Computed values

| Formula | Space group | Functional | Density [g/cm³] | Energy above competing phases [meV/atom] | Cohesive energy [eV/atom] |
|---|---|---|---|---|---|
| CaZnHf2N4 | #10 | DFT (r2SCAN) | 8.55 | 17 | 5.91 |